At the r2SCAN+rVV10 level, CoTaTe2 (P21/c) shows a D_calc of 9.00 g cm⁻³, an E_hull (compound itself excluded from the hull) of 83 meV atom⁻¹ and a cohesive energy Ec of 4.89 eV atom⁻¹.
At the VASP (PBEsol with hybrid band edges) level, a crystal of BP grown at anion share 0.6 and a temperature of 725 °C, with beryllium doping of 10^17.3 per cm³ (remark: an upper limit) shows a log₁₀ of the concentration of compensating charges in cm⁻³ of 12.
According to r2SCAN+rVV10, MgCd4Cl10 (R-3m, No. 166) has a D_calc of 3.79 g cm⁻³, an E_hull (compound itself excluded from the hull) of 6 meV atom⁻¹ and a cohesive energy Ec of 2.93 eV atom⁻¹.
At the r2SCAN meta-GGA level, Ca2Hf5Be12 (R-3m, No. 166) (non-spin-polarized) shows a D_calc of 6.16 g cm⁻³, a cohesive energy Ec of 4.42 eV atom⁻¹ and a density of states at the Fermi level of 0.494 per eV per atom.
According to VASP (PBEsol), Na-doped (10^18 cm⁻³) CuGaSe2 alloyed with 27% CuGaS2 and grown at 950 °C with an anion share of 0.9 and a Cu share of 0.9 has a log₁₀ of the concentration of compensating charges in cm⁻³ of 18.26 and a supersaturation of the dopant of -0.421 eV.
At the HSE06 hybrid DFT level, PbI2 (Pnnm, No. 58) shows a calculated VBM–CBM gap of 2.65 eV. In the lab, PbI2 (hexagonal, P-3m1) shows a band gap of 2.32 eV (298 K).
According to r2SCAN meta-GGA, ThCr2Si2-type BaPd2As2 has a mean atomic volume of 21.3 A^3/atom.
According to r2SCAN, with faces that PET-OMat relaxed and DFT didn't, β-LiPb (face: (1 0 0)) has an E_f of a 5 nm particle (ML-relaxed slabs, no DFT relaxation) of -0.247 eV atom⁻¹.
At the r2SCAN meta-GGA level, CoIr6Al (Fm-3m, No. 225) shows a D_calc of 18.67 g cm⁻³, an E_hull (compound itself excluded from the hull) of 87 meV atom⁻¹ and a cohesive energy Ec of 6.56 eV atom⁻¹.
At the r2SCAN+rVV10 level, BaTh3Ir2Pt2 (Pmmn) shows a D_calc of 13.48 g cm⁻³, an E_hull (compound itself excluded from the hull) of 19 meV atom⁻¹, a cohesive energy Ec of 7.16 eV atom⁻¹ and a density of states at the Fermi level of 0.70 per eV per atom.
At the r2SCAN meta-GGA level, K2SiO3 (Cmcm, No. 63) shows a net magnetic moment μ of 0.00 μB per atom.
According to r2SCAN meta-GGA, C11b Zr2Pd has a calculated VBM–CBM gap of 0.00 eV.
At the DFT code (r2SCAN-D4) level, ATO-type SiO2 at 293 K and 4 bar (10% CF4 in N2, emptied to 0.02 bar) shows a working capacity of 0.595 mmol/g.
According to r2SCAN meta-GGA, NaLaTi2O6 (P21/m, No. 11) has a surface energy weighted by Wulff facet area fractions of 0.73 J m-2, a Wulff area fraction of the main facet family of 48 %, a Wulff shape flatness of 1.89, an equilibrium crystal shape (ECS) elongation of 1.11, a sphericity of the Wulff shape of 0.81 and a formation energy ΔEf for a 5 nm crystallite of -3.203 eV atom⁻¹.
At the r2SCAN+rVV10 level, CsCuAu2S2 (C2/m, No. 12) shows a D_calc of 7.95 g cm⁻³, an E_hull (compound itself excluded from the hull) of 200 meV atom⁻¹ and a cohesive energy Ec of 3.48 eV atom⁻¹.
According to DFT (PBE), BaNiS2 (P4/nmm, No. 129) has a formation energy of -1.23 eV atom⁻¹.